Computed values

Al(CH3)3 adsorbed on Al-terminated θ-CuAl2(001) precovered with 2.2 dmap per nm², 1.83 nm² cell, dmap: 1-dimethylamino-2-propoxide by r²SCAN+rVV10//rev-vdW-DF2 (remark: the same calculation in rev-vdW-DF2 missed its lab check on clean surfaces; the surface itself rearranges; the clean surface's cell may differ in width; it binds differently on the clean surface) => change in adsorption energy from the clean surface (positive if weaker) -0.15 eV
amorphous oxide of In and Zn in the atomic ratio 1:2, In atom (neighbours O at 2.10, 2.16, 2.16, 2.22, 2.30 and 2.56 Å; nearest metal Zn at 3.06 Å; 4.36 Å from the defect) at interstitial H (charge 0; as H on metal; nearest metals Zn at 1.7 Å, In at 2.4 Å, Zn at 2.8 Å, In at 2.9 Å and Zn at 3.1 Å) by LAK on r²SCAN geometries (remark: a learned potential made the glass; the structure isn't a minimum in HSE06; the isotropic part lacks core polarization; this form is never the stable one in HSE06) => isotropic ¹¹⁵In hyperfine coupling -66.4 MHz, principal ¹¹⁵In hyperfine value (smallest in size) -64.0 MHz, principal ¹¹⁵In hyperfine value (middle in size) -67.3 MHz, principal ¹¹⁵In hyperfine value (largest in size) -68.0 MHz
polar orthorhombic (Pca21) ZrO₂ with Lu on 6.25% of the cation sites and compensating vacancies on 1.56% of the O sites, (001) film, biaxial strain ε = -2%, one quasi-random cation arrangement in a Zr₃₀Lu₂O₆₃ cell by r²SCAN+rVV10 (remark: not checked against measurements) => lattice constant a 5.169 Å, lattice constant b 4.970 Å, lattice constant c 5.176 Å
3C-SiC, nickel incorporated on the carbon sublattice (Ni_C) by DFT-HSE06 (remark: this method missed its lab check) => highest stable charge 2 e, lowest stable charge 0.00 e